Simulation summary

Crystal	Functional	Remark	Thermochemical threshold E$_{th}$(0 K) [eV]
electron-induced heterolytic dissociation Ti(CF$_3$)Cl$_3$ → TiCl$_3$⁻ + CF$_3$⁺ in the gas phase	ωB97M-V//ωB97X-D3(BJ)	not checked against measurements	8.62